Calculated properties

Q: What does DFT-r2SCAN give for NbCoBe4 intermetallic (No. 191)?
A: The ΔEf is -0.15 eV atom⁻¹.